PET-OMAD-S (machine-learned potential) gives YAu3P (space group I4mm) (remark: without LO-TO splitting) a highest phonon wavenumber at q = 0 (without LO–TO splitting) of 334 cm⁻¹.
CHGNet 0.3.0 (machine-learned potential) predicts that MoNbO4 (space group P-42_1m) (remark: doubtful: it relaxed to a cell whose proportions differ from the given one's by over 8%; without LO-TO splitting) has a highest phonon wavenumber at q = 0 (without LO–TO splitting) of 687 cm⁻¹.